First-principles data

crystal	system	method	remark	ground-state q_Bader(O) [e]	Bader charge on core-ionised O, counting the hole's positive charge [e]	Bader electrons gained by the adsorbate upon core-hole creation (overestimates the charge transfer)	initial-state O 1s CLS range over like atoms (max − min) [eV]
α-cristobalite SiO2(101) with 4.9 single silanols per nm²	O atom (in C3H9HfO3; bonded to C and Hf; accepting an H bond from O; one of 3 alike) of the adsorbed product of the step O-H* + Hf(OMe)4 → O-Hf(OMe)3* + MeOH, coverage 0.61 per nm²	r²SCAN on r²SCAN+rVV10 geometries	the product may have lower forms	-1.24	-0.71	0.15	0.06